DFT results

Hf3SnO8 (P1, No. 1) | the RPA on the rivals' mixture (on r²SCAN's orbitals) | ΔE_RPA relative to the competing phase mixture: 34 meV per atom